Computed values

* the reaction H2* → 2 H* on Mo(321) precovered with 9.0 CO per nm², 1.11 nm² cell: harmonic transition-state theory on rev-vdW-DF2 (remark: this method missed its lab check on clean surfaces' barriers; the layer has a lower arrangement that the search missed; the search may have missed a lower arrangement of the layer) log10 of the forward rate constant in s⁻¹ at 200 °C 11.6, log10 of the forward rate constant in s⁻¹ at 300 °C 11.8, log10 of the forward rate constant in s⁻¹ at 400 °C 12.0, log10 of the reactive sticking probability at 300 °C, assuming no blocking by the layer -1.4
* monoclinic Ga2O3, Mg_Ga–Fe_Ga complex, minimum-energy configuration at every charge state: DD-r2SCAN (remark: the supercell may bias an open shell's anisotropy; not checked against measurements) dE_f/dε_∥ ((001) biaxial strain, tension positive, charge state -1, EF = E_VBM) -94 meV/%, dE_f/dε (uniaxial stress ∥ [100], tensile ε > 0, q = -1, EF = E_VBM) -25 meV/%
* β-Si3N4(0001) slab with 6.0 NH2 and 6.0 NH surface sites per nm², reaction N-Ti(NMe2)3* + NH3 + NH3 → N-Ti(NH2)(NMe2)2* + HNMe2 + NH3 (co-reactant's ligand exchange; following N-H* + Ti(NMe2)4 → N-Ti(NMe2)3* + HNMe2; the grafted Ti is bonded to one NH of the surface), simulation box cross-sectional area: 1.50 nm2: r2SCAN+rVV10 highest occupied orbital energy E_HOMO of the unreacted slab (vacuum level at zero) -4.21 eV, energy of the slab's lowest unoccupied state relative to the vacuum level before reaction -1.38 eV, vacuum-aligned highest occupied eigenvalue of the slab in the final state without any gas-phase product -4.29 eV, E_LUMO − E_vac of the slab after reaction, with any gaseous byproduct removed -1.20 eV
* ZrSSe on SnS2 with the S plane at the interface (S-Zr-Se upward), sliding from AbC AbC to AbC BcA stacking, stacking notation starts at the bottom, capitals mark anions, common in-plane lattice imposed on the layers: r2SCAN+rVV10 (remark: not checked against measurements) lattice constant a 3.692 Å, SnS2 layer strain (biaxial) 1.02 %, biaxial strain, ZrSSe layer with S-Zr-Se ordering from the bottom -1.09 %, absolute electrostatic potential step across an isolated ZrSSe layer on this lattice 0.051 V, electrostatic potential step change (top − bottom, in vacuum) 15.4 mV, switchable 2D polarization (half the absolute change in out-of-plane dipole moment per unit area) 0.068 pC/m